{"compound": "CaMnAl11", "space_group": "C2/m", "method": "DFT (r2SCAN)", "ΔH_f [eV atom⁻¹]": -0.13}
{"compound": "Pb3Ge5Br16", "space_group": "Cm", "method": "r²SCAN+rVV10", "ΔH_f [eV atom⁻¹]": -0.71}
{"compound": "NaSrVO4", "space_group": "P2_1/c", "method": "DFT (r2SCAN)", "ΔH_f [eV atom⁻¹]": -2.84}
{"compound": "C6H8CoO4", "space_group": "C2/c", "method": "r²SCAN+rVV10", "ΔH_f [eV atom⁻¹]": -0.56}